| formula | symmetry | case | functional | E_surf [J/m2] |
|---|---|---|---|---|
| Co5Ge2Si3 | #123 | (101) surface, film 10.8 angstroms in thickness | MACE-MPA-0 (machine-learned potential) | 1.1 |
| RuMgN2 | #160 | (11-20) surface, film 9.8 angstroms in thickness | PBE | 0.5 |